r2SCAN+rVV10, against HSE06's band edges gives interstitial H in Hg2GeSiAs4 (I-4) an E_f(H_i⁺, EF = E_VBM) of 1.07 eV.
r2SCAN, against HSE06's band edges gives interstitial H in Li13InNb14O28 (P-3) an E_f(H_i⁺, EF = E_VBM) of 2.02 eV.